At the rev-vdW-DF2 level, solid Cu(hfac)2(C5H6N2) (C5H6N2 has SMILES Cc1ccncn1) (crystalline molecular solid, I41/a symmetry, primitive-cell Z = 8) shows an average length of the Cu–O bonds of 2.074 Å, an average length of the Cu–N bonds of 2.008 Å, a closest approach of oxygen and hydrogen atoms in different molecules of 2.38 Å, a shortest intermolecular d(H···H) of 2.15 Å, a closest approach of fluorine and carbon atoms in different molecules of 2.98 Å and a closest approach of copper and nitrogen atoms in different molecules of 2.51 Å.